Computed values

When tetragonal Sn2ScKO6 (P4/mmm, No. 123) is calculated with PBEsol, the unit-cell edge length a is 3.976 Å, the c-axis lattice parameter is 8.030 Å, the ρ is 5.460 g/cm^3, the average nearest-neighbour interatomic distance is 2.148 Å, the minimum first-shell coordination distance d_min of O is 1.995 Å and the maximum first-shell bond length around oxygen is 2.023 Å.
We ran PBE+D3(BJ) on monoclinic AlB3N4 (C2/m, No. 12) and found that its unit-cell edge length a is 26.75 Å, its b-axis lattice constant is 2.609 Å, its c-axis lattice parameter is 4.464 Å, its ρ is 2.465 g/cm^3, its average nearest-neighbour interatomic distance is 1.498 Å and its cell angle beta (conventional cell) is 93.45 deg.
When hexagonal WMg2B6 (P6/mmm, No. 191) is calculated with PBEsol, the unit-cell edge length a is 3.011 Å, the c-axis lattice parameter is 10.48 Å, the ρ is 5.997 g/cm^3 and the average nearest-neighbour interatomic distance is 1.969 Å.
When monoclinic SnSi5Ge6 (Cm, No. 8) is calculated with PBE, the unit-cell edge length a is 13.37 Å, the b-axis lattice constant is 4.033 Å, the c-axis lattice parameter is 11.42 Å, the ρ is 4.141 g/cm^3, the average nearest-neighbour interatomic distance is 2.440 Å and the cell angle beta (conventional cell) is 115.2 deg.
When rhombohedral MoTi3ZrN5 (R3m, No. 160) (-2.4% biaxial strain parallel to (0001)) is calculated with PBEsol, the unit-cell edge length a is 2.950 Å, the c-axis lattice parameter is 38.32 Å, the ρ is 6.913 g/cm^3, the average nearest-neighbour interatomic distance is 2.107 Å, the minimum first-shell coordination distance d_min of Zr is 2.215 Å and the maximum first-shell bond length around zirconium is 2.240 Å.
When ZrSi2O6 (C222) (+1% uniaxial strain along [100]) is calculated with PBE, the unit-cell edge length a is 5.263 Å, the b-axis lattice constant is 9.957 Å, the c-axis lattice parameter is 6.009 Å, the ρ is 2.567 g/cm^3, the average nearest-neighbour interatomic distance is 1.668 Å and the minimum first-shell coordination distance d_min of O is 1.630 Å.
When unstrained Al3NO3 (cubic, Fd-3m) is measured, the density is 3.78 g/cm³ (calculated from lattice parameter). When rhombohedral Al3NO3 (R-3m, No. 166) (under uniaxial strain of -1% in the [0001] direction) is calculated with PBEsol, the unit-cell edge length a is 5.639 Å, the c-axis lattice parameter is 13.86 Å, the ρ is 3.731 g/cm^3, the average nearest-neighbour interatomic distance is 1.849 Å, the minimum first-shell coordination distance d_min of Al is 1.808 Å and the maximum first-shell bond length around aluminum is 1.967 Å.
We ran PBE on monoclinic Co2PtPdO4 (C2/m, No. 12) (under uniaxial strain of +2% in the [001] direction) and found that its unit-cell edge length a is 11.99 Å, its b-axis lattice constant is 2.842 Å, its c-axis lattice parameter is 5.044 Å, its ρ is 9.431 g/cm^3, its average nearest-neighbour interatomic distance is 1.936 Å and its minimum first-shell coordination distance d_min of Pt is 2.002 Å.